Calculations on the reaction O-H* + (O)2SiCl2* → (O)3SiCl* + HCl (later ligand exchange; following O-H* + SiCl4 → O-SiCl3* + HCl and then O-H* + O-SiCl3* → (O)2SiCl2* + HCl; the grafted Si is bonded to two O of the surface) on amorphous SiO$_{2}$ with an areal OH density of 4.1 groups/nm² (1.45 nm² supercell) with r2SCAN+rVV10 (remark: one patch of a glass that a learned potential made) yield a d(H–Cl) at the TS (bond formed) of 1.69 Å, a d(Si–O) at the TS (bond formed) of 1.80 Å, a transition-state interatomic distance of the O–H bond broken in the reaction of 1.09 Å, a transition-state interatomic distance of the Si–Cl bond broken in the reaction of 2.50 Å and a minimum possible magnitude of the imaginary frequency at the saddle point of 230 cm^-1.
With r2SCAN+rVV10, we obtain for the reaction Si-H* + Si2Cl6 → Si-Si(SiCl3)Cl2* + HCl (ligand exchange on a hydrogen-ended surface; SiCl3 = trichlorosilyl) on 4H-SiC(0001), with one H on each top Si atom (cell area 0.98 nm²) (remark: on the hexagonally stacked one of this polytype's two terraces) a TS bond length of the new H-Cl bond of 1.65 Å, a Si-Si distance at the transition state (a bond that the reaction forms) of 3.21 Å, a saddle-point distance R(Si···H) of the bond broken in the reaction of 2.02 Å, a saddle-point distance R(Si···Cl) of the bond broken in the reaction of 2.74 Å and a lower limit on ν$_{i}$ of the TS imaginary mode of 920 cm^-1.